third transition state in the aqueous cleavage of the Zr-O bond of Zr(OH)3-OZr(OH)3 (a cluster model of ZrO2) by oxalic acid, 3 further explicit waters, etchant at 1 mol/L, a path on which the metal first binds the new group; at this point: Zr-O breaks | ωB97M-V/SMD//B3LYP-D4 | Zr-O Wiberg bond order (bond to the leaving group): 0.06 | intrinsic atomic orbital charge on the central Zr: 1.81 e | intrinsic atomic orbital charge on the leaving O: -0.82 e